Computed values

Ba16InZr3O24 in P1 by r2SCAN0 -> atomic volume 18.2 Å^3/atom
bismuth(III) phosphate (BiPO4) in I4_1/amd by DD-RSH-CAM with spin-orbit coupling -> calculated DD-RSH-CAM minimum direct gap minus fundamental gap 0.00 eV
ScAuO2 in R-3m by r2SCAN for the defects, against the other code's G0W0 band edges -> p-type doping limit above the G0W0 VBM -0.97 eV, n-type Fermi-level limit below the G₀W₀ conduction band edge 2.00 eV
sodium tetrasilicate (Na2Si4O9) in P-1 by r2SCAN+rVV10 -> bulk elastic modulus 34 GPa
RbSi11P3 in P2/m by r2SCAN+rVV10 -> calculated density 2.44 g/cm3, energy relative to competing phases 37 meV per atom, atomisation energy per atom 4.45 eV per atom
Pd13Fe in C2/m by r2SCAN meta-GGA -> atomic volume 15.2 Å^3/atom
CoGeTeO6 in Cm by r2SCAN+U -> bulk elastic modulus 202 GPa
GaIr2As in Pmn2_1 by HSE06 hybrid DFT -> calculated band gap E_g 0.00 eV
Al3DyC3 in P6_3/mmc by r2SCAN meta-GGA -> atomic volume 12.5 Å^3/atom
Nb5BiNa6F36 in P1 by G₀W₀@r2SCAN -> calculated QP gap at the G0W0 level 7.36 eV
Cu4LaBa2 in R-3m by r2SCAN+rVV10 -> atomic volume 28.3 Å^3/atom
Sc5O7 (20-3) surface in C2/m by r2SCAN+rVV10 -> surface energy γ 1.49 J/m2